Task: estimate the unimolecular rate theory on PBE0-D3(BJ) result for gaseous O3 (10 Pa diluted in 100 Pa N2) (remark: the same calculation in ωB97M-V missed its lab check on main-group rates).
Answer: log10 of an upper bound on the total one-step unimolecular decomposition rate in s⁻¹ (100 °C) -1.5, log10 of an upper bound on the total one-step unimolecular decomposition rate in s⁻¹ (200 °C) 0.5, log10 of an upper bound on the total one-step unimolecular decomposition rate in s⁻¹ (300 °C) 1.8, log10 of an upper bound on the total one-step unimolecular decomposition rate in s⁻¹ (400 °C) 2.7 and temperature at which an upper bound on the total one-step unimolecular decomposition rate reaches 0.01 s⁻¹ 80 °C